Computed values

amorphous SiO$_{2}$ slab bearing 4.1 OH per square nanometer of surface, band of the Si-O stretch of OH bonded to Si (mixed with the motion of the slab's own bonds; the 2nd highest in wavenumber of 3 such; 2 modes per cell) at the reacting site after the step O-H* + HfCl4 → O-HfCl3* + HCl, lateral cell size 1.5 nm²
functional: PBEsol
remark: not checked against measurements; one small patch, and a learned potential made the glass; the product may have lower forms; rough, from few k-points
in-plane IR intensity per cell (x + y): 350 km/mol